Calculated properties

Q: What does PBEsol give for an As1 Ce1 O1 Ru1(101) slab in P4/nmm, No. 129 (3.6 Å thick)?
A: The avg. NN distance rNN is 2.277 Å, the slab thickness between the outermost nuclei is 3.170 Å and the minimum distance between any two atoms is 2.202 Å.

Task: estimate the SG4 result for Ag2 Au1 Sn1 in Cmcm, No. 63 (remark: doubtful: it includes the strain energy of another functional's geometry).
Answer: E_f -0.04 eV per atom